{"formula": "MgZn3Hg2TeSSe4", "sg": "Cm", "case": "2:2 superlattice", "xc": "GGA-PBEsol", "hole eff. mass (directional harmonic avg.) [m_0]": 0.157}